Calculated properties

Within r2SCAN+U, CsRb₂V₃F₁₂ (space group P1̄, #2) is found to have a fully spin-polarised energy range at the top of the valence band of 3.06 eV and an onset of opposite-spin states above the bottom of the conduction band of 1.23 eV. Within DFT-r2SCAN, Gd₃In₅O₁₂ (space group Ia3̄d, #230) is found to have a fully spin-polarised energy range at the top of the valence band of 0.11 eV and an onset of opposite-spin states above the bottom of the conduction band of 0.09 eV.